Computed values

## monoclinic Ga2PAs(100) [C2/m], 13.1 Å thin film
PBE results
E_vac − E_CBM: 4.39 eV